First-principles data

r²SCANh gives Cd2 S5 Se1 Zn4 (P3m1, trigonal) a theoretical band gap of 1.68 eV.
DSH gives Sr4SeTe3 (Cmmm) a theoretical band gap of 2.83 eV.
DFT-LDA predicts that Cd3 Ru2 Y1 (P6/mmm, hexagonal) (under 20 GPa pressure) has a theoretical band gap of 0.00 eV.
HSE06 hybrid DFT predicts that rock-salt TiC (Fm-3m) has a theoretical band gap of 0.00 eV.
HSE06 hybrid DFT gives F4 K2 O2 Te1 (I4/m, tetragonal) a theoretical band gap of 5.46 eV.
r2SCAN meta-GGA predicts that Ti3Pt4Bi4 (I-42m) has a theoretical band gap of 0.48 eV.
HSE06+D3 gives LaGaO3 (Pm-3m) a theoretical band gap of 4.77 eV. Experiment gives LaGaO3 (orthorhombic perovskite, Pnma) a band gap of 4.4 eV.
HSE06 hybrid DFT gives In1 Pt3 (I4/mmm, tetragonal) (uniaxial [110] strain of +2.4%) a theoretical band gap of 0.00 eV. When unstrained In1 Pt3 (Cu3Au type, Pm-3m) is measured, the band gap is 0 eV (a metal, no gap).